compound, space group, method, remark, "energy of mixing ΔE_mix (reference states: Sn4S5Se3 and Sn4S5Te3, both in space group R3m) [meV per atom]"
ordered SnS1.25Te0.25Se0.5, Cm, SCAN, doubtful: it includes the strain energy of another functional's geometry, 4.370